1. gas-phase ion-pair formation e⁻ + BMe2(OEt) → BMe(OEt)⁺ + CH3⁻ + e⁻: ωB97M-V//ωB97X-D3(BJ) (remark: not checked against measurements) thermochemical threshold energy at 0 K 9.81 eV